Calculated properties

We ran MACE-MPA-0 (machine-learned potential) on Ca4Au2Se [P21/m] and found that its average volume per atom is 30.3 Å^3/atom. When monoclinic Mo-Ir-Mn compound MoIr₃Mn₂ [C2/m] is calculated with PBEsol (remark: not the ground state), the average volume per atom is 13.3 Å^3/atom. When monoclinic S1 Sc4 Se1 Te4 [Cm] is calculated with r2SCAN+rVV10 (remark: doubtful), the effective mass of electrons is 0.59 mₑ. We ran r2SCAN+SOC on Zr2V3Mo2 [R-3m] and found that its N(E) within ~0.2 eV of E_F is 1.289 states/eV per atom. We ran SevenNet-0 (machine-learned potential) on cubic Zr-Ru-Co compound ZrRuCo₄ [F4̄3m] and found that its formation energy per atom is -0.19 eV atom⁻¹. When monoclinic manganese aluminum boride MnAlB [C2/m] is calculated with PET-OMat-S (machine-learned potential), the formation energy per atom is -0.31 eV atom⁻¹. When triclinic C₁₈H₁₆N₄O₂ [P1̄] (at p = 6 GPa) is calculated with HSE06+D3(BJ) (remark: doubtful), the harmonic mean of the directional hole effective masses is 2.603 mₑ. When tetragonal Co-Fe-Ni compound CoFe₃Ni₄ [P4/mmm] is calculated with PBEsol, the N(E) within ~0.2 eV of E_F is 0.758 states/eV per atom, the spin polarization near the Fermi level is -45.23 % and the largest on-site spin moment is 2.510 Bohr magnetons. We ran PBEsol on tetragonal Ni-Co-Cu-In compound Ni₂CoCuIn₈ [P422] and found that its bulk modulus is 89 GPa. We ran SCAN+rVV10 on tetragonal N2 O1 Zr2 [I4/mmm] (+2% equibiaxial strain in (100)) (remark: doubtful) and found that its harmonic mean of the directional hole effective masses is 0.784 mₑ. We ran r2SCAN on tetragonal Ge2 Se2 Ti1 Zr1 [P4mm] and found that its formation energy per atom is -1.01 eV atom⁻¹. When BaAgCrTe3 [P21/m] (spins alternating (010) planes) is calculated with r2SCAN, the largest on-site spin moment is 3.341 Bohr magnetons and the total energy with respect to the ferromagnetically initialized calculation is 32.14 meV per Cr atom. We ran r2SCAN on trigonal Al3 Ga3 N4 P2 [P3m1] and found that its formation energy per atom is -0.76 eV atom⁻¹. When Ta3FePt [Cmme] is calculated with r2SCAN, the N(E) within ~0.4 eV of E_F is 0.823 states/eV per atom, the spin polarization near the Fermi level is -16.28 % and the largest on-site spin moment is 2.655 Bohr magnetons. When tetragonal Ti-Ir-Rh compound Ti₂IrRh₅ [I4/mmm] is calculated with PBEsol, the average volume per atom is 13.8 Å^3/atom. We ran HSEsol on LaScNb2Si2 [Ima2] (on the lattice of LuScNb2Si2) and found that its N(E) within ~0.4 eV of E_F is 0.544 states/eV per atom. We ran CHGNet 0.3.0 (machine-learned potential) on rhombohedral La2 O12 Pb2 W2 Zn1 [R3̄] (remark: without LO-TO splitting) and found that its highest phonon wavenumber at q = 0 (without LO–TO splitting) is 724 cm-1. When Ir2CoAl4 [P4/mmm] (on the lattice of Cu2CoAl4) is calculated with WC, the net magnetization is 0.04 μB per atom. We ran HSE06 on tetragonal lithium mercury aluminum selenide LiHg₂AlSe₄ [I4̄] and found that its calculated energy gap is 1.86 eV. When trigonal hafnium vanadium indium carbide HfV₃In₂C₂ [P3m1] is calculated with optB86b-vdW (remark: doubtful: it includes the strain energy of another functional's geometry), the formation energy per atom is -0.45 eV atom⁻¹. We ran r2SCAN on tetragonal Ta-Ir-Al compound TaIr₃Al₂ [P4/mmm] and found that its formation energy per atom is -0.96 eV atom⁻¹. We ran r2SCAN+SOC on trigonal Rh-Al-Sn compound Rh₂Al₂Sn [P3̄m1] (lattice parameters set to Rh₂In₂Sn values) and found that its N(E) within ~0.2 eV of E_F is 0.457 states/eV per atom. We ran PBEsol+SOC on rhombohedral Ag-Pd compound Ag₆Pd [R3̄] and found that its N(E) within ~0.2 eV of E_F is 0.296 states/eV per atom. When MnFe4Co4Ni [P4mm] is calculated with PBEsol, the lattice parameter a is 2.450 Å, the unit-cell edge length c is 17.54 Å, the calculated density is 9.033 g/cm³ and the average nearest-neighbour interatomic distance is 2.435 Å. When rhombohedral Ga1 In6 P6 Sb1 [R3m] is calculated with PET-OMAD-S (machine-learned potential) (remark: without LO-TO splitting), the highest phonon wavenumber at q = 0 (without LO–TO splitting) is 331 cm-1. When tetragonal barium rhodium phosphide BaRh₂P₂ [I4/mmm] is calculated with PBEsol, the N(E) within ~0.2 eV of E_F is 0.631 states/eV per atom. When tetragonal Ca-Au-Hg compound CaAuHg₃ [I4mm] is calculated with LDA, the N(E) within ~0.2 eV of E_F is 0.431 states/eV per atom. When monoclinic C₈H₆S₂ [P2₁/c] ([001]–[010] shear strain: +2.4%) is calculated with rVV10, the lowest zone-center optical phonon frequency (negative if imaginary) is 35.29 cm-1. We ran r2SCAN on trigonal palladium thallium fluoride PdTl₂F₆ [P3̄m1] and found that its effective mass of electrons is 3.32 mₑ. We ran optPBE-vdW on tetragonal Cd1 Mg1 Rh8 Sn2 Zn4 [I4/mmm] and found that its average volume per atom is 15.3 Å^3/atom. When Ga2TaPO8 [Cmmm] (at 6 GPa) is calculated with LDA, the calculated energy gap is 1.22 eV. When triclinic Cd1 In1 Li1 Se1 Te2 [P1] (P1-type order, 56% pairs of dissimilar atoms) is calculated with LAK (remark: doubtful: it includes the strain energy of another functional's geometry), the energy per atom referenced to the Cm atomic arrangement is 12.70 meV atom⁻¹.